Computed values

clean platinum (111) surface, ordered monolayer of the amine C18H39N (R-NH2 → RNH2*, R = octadecyl), grafting density 3.75 molecules/nm², 1 per simulation cell; optB88-vdW on rev-vdW-DF2 geometries (remark: not checked against measurements; noisy by about 0.05 eV); work function of the bare surface: 6.00 eV
clean aluminum (111) surface, ordered monolayer of the sulfonic acid C4H10O3S (R-SO3H → RSO3* + ½ H2, R = butyl), grafting density 3.63 molecules/nm², 1 per simulation cell; optB88-vdW on rev-vdW-DF2 geometries (remark: not checked against measurements; noisy by about 0.05 eV); work function of the bare surface: 4.22 eV
clean iridium (111) surface, ordered monolayer of the phosphonic acid C11H25O4P (R-PO(OH)2 → RPO3H* + ½ H2, R = 11-hydroxyundecyl), grafting density 4.49 molecules/nm², 2 per simulation cell; rev-vdW-DF2 (remark: not checked against measurements); work function of the bare surface: 5.78 eV
adsorbate-free θ-phase TaN(0001) with Ta as the top layer, ordered monolayer of the amine C4H11N (R-NH2 → RNH2*, R = butyl), grafting density 4.48 molecules/nm², 1 per simulation cell; BEEF-vdW on rev-vdW-DF2 geometries (remark: not checked against measurements); work function of the bare surface: 5.26 eV
clean silver (111) surface, ordered monolayer of the amine C18H39N (R-NH2 → RNH2*, R = octadecyl), grafting density 3.97 molecules/nm², 2 per simulation cell; optB88-vdW on rev-vdW-DF2 geometries (remark: not checked against measurements; noisy by about 0.05 eV); work function of the bare surface: 4.80 eV
clean gold (111) surface, ordered monolayer of the amine C18H39N (R-NH2 → RNH2*, R = octadecyl), grafting density 5.49 molecules/nm², 2 per simulation cell; BEEF-vdW on rev-vdW-DF2 geometries (remark: not checked against measurements; without the herringbone reconstruction); work function of the bare surface: 5.37 eV
clean tantalum (110) surface, ordered monolayer of the carboxylic acid C12H24O2 (R-COOH → RCOO* + ½ H2, R = undecyl), grafting density 4.35 molecules/nm², 1 per simulation cell; optB88-vdW on rev-vdW-DF2 geometries (remark: not checked against measurements; noisy by about 0.05 eV); work function of the bare surface: 4.99 eV
clean tetragonal W$_{2}$N(001) with the β-Mo$_{2}$N structure, ordered monolayer of the thiol C4H10S (R-SH → RS* + ½ H2, R = butyl), grafting density 5.46 molecules/nm², 1 per simulation cell; r²SCAN+rVV10 on rev-vdW-DF2 geometries (remark: not checked against measurements); work function of the bare surface: 3.92 eV
clean β-Mo$_{2}$N(001), ordered monolayer of the phosphonic acid C12H27O3P (R-PO(OH)2 → RPO3H* + ½ H2, R = dodecyl), grafting density 3.69 molecules/nm², 2 per simulation cell; rev-vdW-DF2 (remark: not checked against measurements; r2SCAN+rVV10's magnetism here may be an artefact); work function of the bare surface: 4.14 eV
clean rhodium (111) surface, ordered monolayer of the phosphonic acid C10H6F17O3P (R-PO(OH)2 → RPO3H* + ½ H2, R = 1H,1H,2H,2H-perfluorodecyl), grafting density 2.3 molecules/nm², 1 per simulation cell; optB88-vdW on rev-vdW-DF2 geometries (remark: not checked against measurements; noisy by about 0.05 eV); work function of the bare surface: 5.47 eV
clean copper (110) surface, ordered monolayer of the carboxylic acid C19H38O2 (R-COOH → RCOO* + ½ H2, R = octadecyl), grafting density 3.72 molecules/nm², 1 per simulation cell; r²SCAN+rVV10 on rev-vdW-DF2 geometries (remark: not checked against measurements); work function of the bare surface: 4.55 eV
adsorbate-free TiN(100), ordered monolayer of the carboxylic acid C12H25NO2 (R-COOH → RCOO* + ½ H2, R = 11-aminoundecyl), grafting density 3.2 molecules/nm², 2 per simulation cell; optB88-vdW on rev-vdW-DF2 geometries (remark: not checked against measurements; noisy by about 0.05 eV); work function of the bare surface: 3.19 eV